According to r2SCAN, Cu$_{2}$SrSnSe$_{4}$ (space group I-42m, tetragonal) (at 6 GPa) has a lattice constant a of 6.731 Å, a lattice constant c of 7.851 Å, a density of 6.062 g/cm³, a mean distance to the nearest neighbour of 2.541 Å, a shortest distance from Se to its first shell of neighbours of 2.460 Å and a longest distance from Se to its first shell of neighbours of 2.501 Å.